When a (110)-oriented RhTl surface (space group Pm-3m, #221) is calculated with RPBE, the ΔE_OH* (RPBE) is 0.72 eV.